Computed values

Crystal  Space group  Case  Functional  Remark  Result  experimental value
blue gold (AuIn$_{2}$)  -  under an applied pressure of 2 GPa  r2SCAN  -  e-ph coupling constant 0.371; electron mean free path at 300 K 17.09 nm  -
epsilon-ZrH2  I4/mmm  -2.4% uniaxial strain along [100]  PBEsol  -  e-ph coupling constant 0.228; electron mean free path at 300 K 12.33 nm  -
body-centered cubic Nb  -  under an applied pressure of 15 GPa  PBEsol  doubtful  e-ph coupling constant 1.462; electron mean free path at 300 K 3.099 nm  Nb (Im-3m) at ambient pressure: electron–phonon coupling constant 0.98 (tunnelling)
ZrC  #225  keeping the TiC lattice  PBEsol  -  e-ph coupling constant 0.124; electron mean free path at 300 K 54.72 nm  -
AuCu3-type YSn3  Pm-3m  -  PBEsol  -  e-ph coupling constant 0.978; electron mean free path at 300 K 4.709 nm  -
A15 Mo$_{3}$Al  #223  under an applied pressure of 6 GPa  PBEsol  -  e-ph coupling constant 0.274; electron mean free path at 300 K 8.952 nm  -
rock-salt ScP  Fm-3m  -  r2SCAN  -  e-ph coupling constant 0.107; electron mean free path at 300 K 32.46 nm  -
beta-brass (CuZn)  #221  under an applied pressure of 12 GPa  r2SCAN  -  e-ph coupling constant 0.238; electron mean free path at 300 K 23.15 nm  -
B2 RuAl  -  -  r2SCAN  -  e-ph coupling constant 0.389; electron mean free path at 300 K 8.747 nm  -
NbAgCuAl  #99  -  r2SCAN  doubtful  e-ph coupling constant 0.197  -
fluorite-type PtAl2  Fm-3m  +2.4% biaxial strain in the (110) plane  PBEsol  -  e-ph coupling constant 0.428; electron mean free path at 300 K 12.71 nm  -
B2 ZrOs  -  -  PBEsol  -  e-ph coupling constant 0.128; electron mean free path at 300 K 49.38 nm  -
bcc Mo  -  under an applied pressure of 5 GPa  r2SCAN  -  e-ph coupling constant 0.413; electron mean free path at 300 K 13.76 nm  Mo (bcc, Im-3m) at ambient pressure: electron–phonon coupling constant 0.41 (by McMillan's formula, from McMillan equation with mu* = 0.13)
beta-LiAl  -  -2% strain applied along the [110] axis  PBEsol  -  e-ph coupling constant 0.273; electron mean free path at 300 K 12.28 nm  -
rock-salt YAs  Fm-3m  -  r2SCAN  doubtful  e-ph coupling constant 0.086; electron mean free path at 300 K 31.92 nm  -
Ag  #225  under an applied pressure of 5 GPa  r2SCAN  -  e-ph coupling constant 0.118; electron mean free path at 300 K 58.00 nm  Ag (Fm-3m) at ambient pressure: electron–phonon coupling constant 0.13 (recommended thermodynamic lambda)
D022 TaAl$_{3}$  -  ε$_{biax}$ = -1.2% in the (110) plane  PBEsol  doubtful  e-ph coupling constant 0.114; electron mean free path at 300 K 33.10 nm  -
LiPt$_{2}$  #227  -  PBEsol  -  e-ph coupling constant 0.395; electron mean free path at 300 K 8.357 nm  -
fcc Cu  -  -  PBEsol  -  e-ph coupling constant 0.118; electron mean free path at 300 K 40.49 nm  electron–phonon coupling constant 0.13 (tunnelling)
B2 ScMg  Pm-3m  -  r2SCAN  -  e-ph coupling constant 0.315; electron mean free path at 300 K 5.400 nm  -
B2 MgLa  #221  -  r2SCAN  -  e-ph coupling constant 0.629; electron mean free path at 300 K 2.908 nm  -
fcc Pt  -  under uniaxial strain of -2.4% in the [110] direction, other dimensions fixed  PBEsol  -  e-ph coupling constant 0.509; electron mean free path at 300 K 6.617 nm  unstrained Pt (Fm-3m): electron–phonon coupling constant 0.6 (empirical, from tunnelling, Tc and specific heat)
AuCu3-type ScIn3  Pm-3m  -  r2SCAN  doubtful  e-ph coupling constant 0.545  -
ordered Hf$_{0.75}$Zr$_{0.25}$N  #221  keeping the Hf$_{3}$TiN$_{4}$ lattice  PBEsol  -  e-ph coupling constant 0.622; electron mean free path at 300 K 7.324 nm  -